Computed values

A Te vacancy (V_{Te}) in ZnTe in P6₃mc (on the 2b lattice site, (x, y, z) = (1/3, 2/3, 0.84)) was studied in r2SCAN+rVV10 with HSE06 band edges (remark: further charges may be stable), where its zero-phonon transition energy for hole capture by the q = +1 defect equals 1.27 eV, its d_FC (hole capture, initial charge state +1) equals 0.85 eV, its average phonon energy ⟨ħω⟩ for hole trapping at a defect of charge +1 equals 12 meV, its lower limit on the Huang–Rhys factor for hole capture by a center of charge +1 equals 74.1 and its classical barrier height E_b for nonradiative h⁺ capture at q = +1 equals 0.05 eV.